Computed values

| Crystal | Space group | System | Theory | Calculated band gap [eV] |
|---|---|---|---|---|
| monoclinic ordered Mg0.5Cd0.25Zn0.25S | Cm, monoclinic | - | HSE06 hybrid DFT | 3.25 |
| monoclinic C8H6O2 | P2_1/c, monoclinic | - | TPSSh | 3.54 |
| tetragonal Ga3AuAs2Se2 | P-4m2, tetragonal | - | HSE06 hybrid DFT | 0.36 |
| TiAl3-type Pd3In | I4/mmm | -3% biaxial strain in the (001) plane | DFT (PBEsol) | 0.00 |
| Ge2C3 | Imm2 | on the lattice of Si2C3 | r2SCAN-L | 0.00 |
| tetragonal TiPtGeSi | P4mm, tetragonal | - | M06-SX | 0.00 |
| Ba2GeTe4 | P21/m | - | HSE06 hybrid DFT | 1.22 |
| triclinic ZnCu2Br2I2 | P1, triclinic | - | HSE06 hybrid DFT | 2.89 |
| antiperovskite InTi3N | - | under biaxial strain of +2% in the (001) plane | HSE06 hybrid DFT | 0.00 |
| cubic NiCa2O4 | Fd-3m, cubic | in the Sr2NiO4 lattice | optB88-vdW | 0.00 |
| monoclinic NaH3NBr | P2_1, monoclinic | - | DD-PBE0 | 7.44 |
| rhombohedral Hf4N3 | R-3m, rhombohedral | - | SCAN | 0.00 |